* tetragonal AlIrPdZn (space group P4mm, No. 99): r2SCAN 450 nm reflectance 43 %, 550 nm reflectance 51 %, 633 nm reflectance 55 %, 650 nm reflectance 56 %
* orthorhombic Hf<sub>5</sub>In<sub>6</sub>Zr (space group Cmmm, No. 65): r2SCAN 450 nm reflectance 45 %, 550 nm reflectance 48 %, 633 nm reflectance 49 %, 650 nm reflectance 49 %
* In2Ga9Sn (space group P4/mmm): r2SCAN 450 nm reflectance 91 %, 550 nm reflectance 91 %, 633 nm reflectance 90 %, 650 nm reflectance 90 %
* rhombohedral Mg<sub>2</sub>SrZn<sub>9</sub> (space group R-3m, No. 166): r2SCAN 450 nm reflectance 75 %, 550 nm reflectance 73 %, 633 nm reflectance 70 %, 650 nm reflectance 69 %